Computed values

Task: estimate the r2SCAN shifted to the HSE06 gap result for Eu₄Mg₃H₁₄ (space group P6̄2m).
Answer: calculated optical absorption onset relative to Eg 0.00 eV, optical absorption edge at 10 μm⁻¹ (direct transitions only) 2.25 eV, α at 589 nm (direct transitions only) 0.00 per μm and theoretical maximum power conversion efficiency of a 0.5 μm thick solar cell from direct absorption 18.5 %

Q: What does r2SCAN shifted to the HSE06 gap give for Ag₃PSe₄ (space group Pmn2₁)?
A: The calculated optical absorption onset relative to Eg is 0.31 eV, the optical absorption edge at 10 μm⁻¹ (direct transitions only) is 2.54 eV, the α at 589 nm (direct transitions only) is 4.4 per μm and the theoretical maximum power conversion efficiency of a 0.5 μm thick solar cell from direct absorption is 22.8 %.

Q: What does r2SCAN shifted to the HSE06 gap give for LiMgRhO₄ (space group Imma)?
A: The calculated optical absorption onset relative to Eg is 0.18 eV, the optical absorption edge at 10 μm⁻¹ (direct transitions only) is 2.56 eV, the α at 589 nm (direct transitions only) is 1.3 per μm and the theoretical maximum power conversion efficiency of a 0.5 μm thick solar cell from direct absorption is 18.2 %.

Q: What does r2SCAN+U+rVV10 shifted to the HSE06 gap give for RbTlCo₂Br₈ (space group P1̄)?
A: The calculated optical absorption onset relative to Eg is 0.01 eV, the optical absorption edge at 10 μm⁻¹ (direct transitions only) is 1.84 eV, the α at 589 nm (direct transitions only) is 16 per μm and the theoretical maximum power conversion efficiency of a 0.5 μm thick solar cell from direct absorption is 27.7 %.

Task: estimate the r2SCAN+rVV10 shifted to the HSE06 gap result for Na₃Dy₂AcTe₆ (space group C2/m) (remark: 4f levels left out).
Answer: calculated optical absorption onset relative to Eg 0.77 eV, optical absorption edge at 10 μm⁻¹ (direct transitions only) 2.97 eV, α at 589 nm (direct transitions only) 0.00 per μm and theoretical maximum power conversion efficiency of a 0.5 μm thick solar cell from direct absorption 6.1 %

Q: What does r2SCAN+U+rVV10 shifted to the HSE06 gap give for MnMo₂F₁₂ (space group P1̄)?
A: The calculated optical absorption onset relative to Eg is 0.01 eV, the optical absorption edge at 10 μm⁻¹ (direct transitions only) is 2.94 eV, the α at 589 nm (direct transitions only) is 0.00 per μm and the theoretical maximum power conversion efficiency of a 0.5 μm thick solar cell from direct absorption is 12.3 %.

Q: What does r2SCAN+rVV10 shifted to the HSE06 gap give for Tl₂ZnSnS₄ (space group I4̄2m)?
A: The calculated optical absorption onset relative to Eg is 1.39 eV, the optical absorption edge at 10 μm⁻¹ (direct transitions only) is 2.92 eV, the α at 589 nm (direct transitions only) is 0.11 per μm and the theoretical maximum power conversion efficiency of a 0.5 μm thick solar cell from direct absorption is 5.8 %.

Q: What does r2SCAN+rVV10 shifted to the HSE06 gap give for Ba₃Ta₂Se₉ (space group P2₁/c)?
A: The calculated optical absorption onset relative to Eg is 0.09 eV, the optical absorption edge at 10 μm⁻¹ (direct transitions only) is 2.31 eV, the α at 589 nm (direct transitions only) is 1.7 per μm and the theoretical maximum power conversion efficiency of a 0.5 μm thick solar cell from direct absorption is 21.7 %.

Task: estimate the r2SCAN+U shifted to the HSE06 gap result for RbFeOsO₆ (space group P312).
Answer: calculated optical absorption onset relative to Eg 0.07 eV, optical absorption edge at 10 μm⁻¹ (direct transitions only) 2.12 eV, α at 589 nm (direct transitions only) 9.1 per μm and theoretical maximum power conversion efficiency of a 0.5 μm thick solar cell from direct absorption 26.6 %

Q: What does r2SCAN+U shifted to the HSE06 gap give for MgFeCrO4 (space group Imma)?
A: The calculated optical absorption onset relative to Eg is 0.32 eV, the optical absorption edge at 10 μm⁻¹ (direct transitions only) is 3.71 eV, the α at 589 nm (direct transitions only) is 0.00 per μm and the theoretical maximum power conversion efficiency of a 0.5 μm thick solar cell from direct absorption is 4.9 %.

Task: estimate the r2SCAN+rVV10 shifted to the HSE06 gap result for FrK2TaPo4 (space group I-42m).
Answer: calculated optical absorption onset relative to Eg 0.05 eV, optical absorption edge at 10 μm⁻¹ (direct transitions only) 2.18 eV, α at 589 nm (direct transitions only) 8.6 per μm and theoretical maximum power conversion efficiency of a 0.5 μm thick solar cell from direct absorption 28.4 %

Task: estimate the r2SCAN+rVV10 shifted to the HSE06 gap result for K₃Pb₂TaS₆ (space group C2/m).
Answer: calculated optical absorption onset relative to Eg 0.02 eV, optical absorption edge at 10 μm⁻¹ (direct transitions only) 1.93 eV and theoretical maximum power conversion efficiency of a 0.5 μm thick solar cell from direct absorption 26.1 %

Task: estimate the r2SCAN+U shifted to the HSE06 gap result for Sr₂LaV₃O₉ (space group C2/m).
Answer: calculated optical absorption onset relative to Eg 0.38 eV, optical absorption edge at 10 μm⁻¹ (direct transitions only) 1.74 eV, α at 589 nm (direct transitions only) 30 per μm and theoretical maximum power conversion efficiency of a 0.5 μm thick solar cell from direct absorption 22.1 %

Q: What does r2SCAN+rVV10 shifted to the HSE06 gap give for RbMg₂Cd₂Sb₃ (space group P4̄m2)?
A: The calculated optical absorption onset relative to Eg is 0.56 eV, the optical absorption edge at 10 μm⁻¹ (direct transitions only) is 2.13 eV, the α at 589 nm (direct transitions only) is 8.6 per μm and the theoretical maximum power conversion efficiency of a 0.5 μm thick solar cell from direct absorption is 19.5 %.

Task: estimate the r2SCAN+rVV10 shifted to the HSE06 gap result for RbSbS₃ (space group P2₁).
Answer: calculated optical absorption onset relative to Eg 0.18 eV, optical absorption edge at 10 μm⁻¹ (direct transitions only) 3.08 eV, α at 589 nm (direct transitions only) 0.00 per μm and theoretical maximum power conversion efficiency of a 0.5 μm thick solar cell from direct absorption 8.6 %

Task: estimate the r2SCAN shifted to the HSE06 gap result for ZrTi2Ni4Sb4 (space group I-42m).
Answer: calculated optical absorption onset relative to Eg 0.48 eV, optical absorption edge at 10 μm⁻¹ (direct transitions only) 1.67 eV, α at 589 nm (direct transitions only) 57 per μm and theoretical maximum power conversion efficiency of a 0.5 μm thick solar cell from direct absorption 19.1 %